Calculated properties

According to r2SCAN+rVV10, a shorted capacitor of tetragonal (P42/nmc) HfO2 (100) between O-ended RuO2(100) electrodes (8 cation planes thick, clamped to the polar phase's lattice, pseudocubic indices, fourfold axis in the plane along the polar phase's long axis, rutile RuO2 strained to fit the film, abrupt single-domain model) (remark: not checked against measurements) has a lower principal strain of the electrode to fit the film (positive if tensile) of -4.4 % and a higher principal strain of the electrode to fit the film (positive if tensile) of -1.7 %.